Simulation summary

Formula & System & Functional & Remark & Result \\
\hline
PtSTe on MoTeS & - & HSE06 with r2SCAN's spin-orbit shift & - & calculated band gap E$_g$ of the bottom layer 1.490 eV; calculated band gap E$_g$ of the top layer 1.230 eV \\
diamond(111) contacted by NbAl$_3$ & - & r2SCAN with HSE06 band edges & this method failed its lab check & Schottky barrier Φ$_n$ 4.44 eV; Schottky barrier Φ$_p$ 0.85 eV \\
LuMg(111) deposited on Ta$_2$N(0001) & - & r2SCAN+rVV10 & - & interfacial work of separation 3.56 J/m^2; shortest interatomic distance across the interface 2.13 Å; contact potential difference Φ(film) − Φ(substrate) -1.15 eV \\
I4/mmm Ba2SnO4(001) on F-43m GaAs(100) & - & r2SCAN+rVV10 & - & interfacial work of separation 1.01 J/m^2; shortest interatomic distance across the interface 1.94 Å; interface dipole -3.25 eV \\
Pt(111)–ε-TaN-type TaN(11−20) interface & - & r2SCAN+rVV10 & - & interfacial distance 1.98 Å \\
YSi(001)/BeO(10-10) & - & r2SCAN+rVV10 with HSE06 band edges & this method failed a lab check: a barrier's change between two metals on one substrate & Schottky barrier Φ$_n$ 4.04 eV; Schottky barrier Φ$_p$ 5.55 eV \\
substitutional S on Ge or Si sites at the Ge/Si$_{0.25}$Ge$_{0.75}$(001) interface & 0.79×10¹⁴ per cm² & r²SCAN & the alloy is an ordered stand-in & ΔE$_{seg}$ (Si$_{0.25}$Ge$_{0.75}$ bulk → interface) -0.01 eV; interface segregation energy E$_{seg}$ with respect to bulk Ge -0.06 eV \\
cubic ZnS(100)/PbSb$_2$O$_6$(10-12) stack & - & r2SCAN+rVV10 with HSE06 band edges & - & VBO (film relative to the substrate) 0.77 eV; CBO (film relative to the substrate) 0.96 eV \\
GaSb(110)/ZnRh$_2$O$_4$(110) stack & - & r2SCAN+rVV10 with HSE06 band edges & - & VBO (film relative to the substrate) 1.42 eV; CBO (film relative to the substrate) -0.90 eV \\
Al0.25Ga0.75As0.8125P0.1875/GaAs on GaAs0.8125P0.1875(001) & - & HSE06 with spin–orbit coupling & - & CBO (second layer relative to the first layer) -0.252 eV; VBO (first layer relative to the second layer) -0.252 eV; calculated band gap E$_g$ of the first layer 1.852 eV; calculated band gap E$_g$ of the second layer 1.348 eV \\
NbRh$_3$(110) deposited on ZnSiN$_2$(010) & - & r2SCAN+rVV10 & - & shortest interatomic distance across the interface 2.03 Å; interface dipole -0.95 eV \\
KTa0.75Nb0.25O3/Y0.5Bi0.5ScO3 on SrHf0.5Sn0.5O3(001) & - & a dielectric-dependent hybrid with spin–orbit coupling & - & VBO (first layer relative to the second layer) -0.522 eV; calculated band gap E$_g$ of the first layer 3.294 eV; calculated band gap E$_g$ of the second layer 4.106 eV \\
Ni$_3$S$_2$(10-11) deposited on CaSe(100) & - & r2SCAN+rVV10 & this method failed a lab check: work of separation & interfacial work of separation 1.21 J/m^2 \\
Al$_x$Ga$_{1-x}$Sb (x = 0.375)/Al$_x$Ga$_{1-x}$Sb (x = 0.625), (001) orientation, at the in-plane lattice constant of Al$_{0.375}$Ga$_{0.625}$Sb & - & HSE06 with spin–orbit coupling & - & CBO (second layer relative to the first layer) 0.148 eV; VBO (first layer relative to the second layer) 0.112 eV; calculated band gap E$_g$ of the first layer 1.048 eV; calculated band gap E$_g$ of the second layer 1.308 eV \\
AlAs(110) contacted by Y$_2$Au & - & r²SCAN & - & interface energy -0.62 J/m^2 \\
HfIr$_3$(100) deposited on SrCuAs(10-10) & - & r2SCAN+rVV10 & - & shortest interatomic distance across the interface 2.45 Å; interface dipole 1.51 eV \\
Ni2B on AlGaN2(0001) & - & r2SCAN with HSE06 band edges & this method failed its lab check & Schottky barrier Φ$_n$ 2.18 eV; Schottky barrier Φ$_p$ 2.00 eV \\
c-BN(001) contacted by YRh$_5$ & - & r²SCAN & - & interface energy 2.83 J/m^2 \\
Zn(0001)–Na$_2$O(110) interface & - & r2SCAN+rVV10 & - & interfacial distance 2.51 Å \\
TeO$_2$(110) deposited on Ba$_2$ZnAs$_2$(110) & - & r2SCAN+rVV10 & - & interfacial work of separation 1.40 J/m^2; shortest interatomic distance across the interface 2.47 Å; interface dipole 1.46 eV \\
amorphous SiO2/largely crystalline HfO2 with an oxide layer of 50% Sm and 50% Sr & - & r2SCAN with HSE06's opening & a learned potential made the glass; 4f levels left out & calculated band gap of the slab 4.842 eV \\
CsH(100) deposited on Ca$_2$SnO$_4$(101) & - & r2SCAN+rVV10 & - & interfacial work of separation 0.63 J/m^2; shortest interatomic distance across the interface 1.89 Å; interface dipole -1.21 eV \\
Pnma PbBr2(001) on R-3m RbLaO2(10-14) & - & r2SCAN+rVV10 with HSE06 band edges & - & VBO (film relative to the substrate) -0.55 eV \\
Si$_{1-x}$Sn$_x$ (x = 0.09375)/Si$_{1-x}$Ge$_x$ (x = 0.5), (001) orientation, at the in-plane lattice constant of Si$_{0.5}$Ge$_{0.5}$ & - & HSE06 with spin–orbit coupling & - & CBO (second layer relative to the first layer) 0.250 eV; VBO (first layer relative to the second layer) -0.121 eV; calculated band gap E$_g$ of the first layer 0.839 eV; calculated band gap E$_g$ of the second layer 0.968 eV \\